Computed values

Task: estimate the rev-vdW-DF2 result for the reaction Rh(hfac)(CO)2* → Rh(CO)2* + hfac* on Rh(111) precovered with 7.6 O per nm² (1.57 nm² cell, hfac: hexafluoroacetylacetonate) (remark: this method missed its lab check on clean surfaces' barriers; the layer rearranges into a higher form than its reference, and a lower one may exist; the layer has a lower arrangement that the search missed; the barrier may be too high, as the path starts above the reactants' lowest state; the search may have missed a lower arrangement of the layer).
Answer: forward activation barrier from the adsorbed reactant 2.57 eV

Q: What does r2SCAN+rVV10//rev-vdW-DF2 give for the reaction Ir(C2H4)2(acac)* → Ir(CH3C(O)CC(CH3)O)(C2H4)2* + H* on Ir(211) precovered with 2.2 B per nm² (1.82 nm² cell, acac: acetylacetonate) (remark: the same calculation in rev-vdW-DF2 missed its lab check on clean surfaces' barriers; it may split as it lands)?
A: The forward activation barrier from the adsorbed reactant is 0.56 eV.